Task: estimate the LAK result for Hf_Al in the Mo(110)/a-Al₂O₃/Mo(110) stack with 6.2 excess O per nm² (site 2.3 Å from the electrode's outer plane (interface 1), 5 O neighbours, 8.9×10¹³ /cm²) (remark: one site in one model).
Answer: number of electrons donated to the metal gate by the defect, Bader partitioning 0.46 and atoms-in-molecules (AIM) net charge on the hafnium atom 2.62 e

Task: estimate the DFT-r2SCAN result for interstitial Ru in amorphous La₂Hf₂O₇ (charge state 0, averaged over cells) (remark: a learned potential made the glass).
Answer: atoms-in-molecules charge of Ru at the migration TS 0.26 e, transition-state total magnetic moment for migration 0.0 μB, closest-atom distance from Ru in the transition-state configuration for migration 2.04 Å and strain energy of the glass at the transition state of migration 1.48 eV

Q: What does r2SCAN+rVV10 give for the band of the bend of CH bonded to two C and O (2 modes per cell) at the reacting site after the step AlMe2(OiPr) → AlMe(OiPr)* + Me* on bare Ru(0001) surface (A_cell = 1.0 nm²) (remark: the product may have lower forms)?
A: The band composition (share of the assigned motion) is 73 %.

Task: estimate the LAK on r2SCAN geometries result for an O atom (bonded to 1 In, 1 Ga and 2 Zn; 3.67 Å from the defect) at an O vacancy with one H 4.0 Å away (charge -1; as H on metal; the missing O was bonded to 2 In and 2 Zn; the metals nearest to the vacant site are Ga at 1.6 Å, In at 1.6 Å, Zn at 2.1 Å, Ga at 3.2 Å and Zn at 3.4 Å) in amorphous In-Ga-Zn-O (In:Ga:Zn = 3:1:1) (remark: such values missed their lab check; a learned potential made the glass; it may ionize in a larger cell; metals trap two of the electrons, and in HSE06 such forms are almost never as stable as charge +1).
Answer: ¹⁷O quadrupolar coupling constant C_Q -2.41 MHz

Task: estimate the DFT-r2SCAN result for a Ge–N defect pair (Ge_Si–N_Si) in c-Si (spin magnetic moments of 0 and 1 μB in charge states +1 and 0, respectively) (remark: this method missed its lab check).
Answer: transition level ε(0/1+) measured from the VBM 0.04 eV and transition level ε(0/1+) measured down from the CBM 0.73 eV

Q: What does DFT-r2SCAN give for interstitial Si near the interface of SiO2 on Si(001) (model 3) (2.3 Å into amorphous SiO₂ from interface 1, bonded to 2 O + 2 Si at charge +2 and to 3 Si at charge -2) (remark: one site in one model; shallow levels aren't counted; includes a wider rearrangement of the stack; the defect moves or rebonds away from this site)?
A: The stable defect charge state q from VBM to CBM of Si is 0.00 e.

Q: What does DFT-r2SCAN give for cleavage on the (101) plane of NbAl3 [I4/mmm] (D022 structure, cut between atomic planes 0.87 Å apart, with Al outermost on both sides)?
A: The broken-bond density is 55.6 per nm² and the longitudinal modulus along the plane normal is 272 GPa.

Task: estimate the r2SCAN+rVV10 result for a parallel-plate capacitor of wurtzite-type AlN(0001) with both Al(111) plates grounded (8 cation planes thick, fcc Al strained to fit the film, abrupt single-domain model, polarized from bottom to top, with one N vacancy in the layer of cation plane 7 from the bottom, one per 58 Å², neutral cell, planes counted from the interface that the polarization points away from) (remark: not checked against measurements; an electrode reconstructed).
Answer: out-of-plane component of the cation–anion relative polar displacement for cation layer 7 0.63 Å and out-of-plane component of the cation–anion relative polar displacement for cation layer 8 0.68 Å

Task: estimate the B3LYP-D4/C-PCM result for the first intermediate in the aqueous cleavage of the Si-N bond of Si(CH3)(NH2)2-NHSiH3 (a cluster model of SiCN) by HF with HCl (3 further explicit waters, etchant at 1 mol/L, its parts already together, associative path; at this point: adduct).
Answer: Si–N distance to the leaving group 1.723 Å, new Si–F bond length 1.726 Å and angle between the newly formed bond and the leaving-group bond 90 °

Task: estimate the DD-r2SCAN result for a Zr–Cu defect pair (Zr_Hf–Cuᵢ) in m-HfO₂ (ground-state configuration in each charge state) (remark: not checked against measurements).
Answer: relaxation volume (charge state -1, electron reservoir at the VBM) 13.3 Å³, V_rel (q = -1, EF = CBM) 12.1 Å³, linear strain dependence of the formation energy under in-plane biaxial tension on (001), defect charge -1, Fermi level pinned at the valence band edge -209 meV/% and strain coefficient of the formation energy for uniaxial stress along [100], tension positive, charge state q = -1, EF = VBM -154 meV/%

Task: estimate the DFT-r2SCAN result for an O atom (bonded to 4 Zn; 3.15 Å from the defect) at interstitial H (charge +1; as a hydroxyl; nearest metals Ga at 2.4 Å, Zn at 2.5 Å, Ga at 2.7 Å, Zn at 2.8 Å and In at 2.9 Å) in amorphous In-Ga-Zn-O (In:Ga:Zn = 1:1:2) (remark: not checked against measurements; a learned potential made the glass; without the cell's charged background, about 0.2 eV higher per unit of positive charge; with the core hole its sign may differ).
Answer: initial-state O 1s core-level binding energy shift relative to the O average in the defect-free film -0.38 eV and initial-state contribution to the O 1s binding energy shift, referenced to the same atom with no defect present 0.06 eV

Task: estimate the HSE06 on r2SCAN geometries result for an O atom (bonded to 1 In, 1 Ga and 1 Zn; 3.67 Å from the defect) at an O vacancy holding one H (charge +1; as H on metal; the missing O was bonded to 1 In, 1 Ga and 1 Zn; nearest metals Ga at 1.8 Å, Zn at 1.9 Å, In at 2.3 Å, Ga at 3.2 Å and Ga at 3.5 Å) in amorphous In-Ga-Zn-O (In:Ga:Zn = 3:2:1) (remark: such values missed their lab check; a learned potential made the glass).
Answer: ¹⁷O quadrupolar coupling constant C_Q 5.43 MHz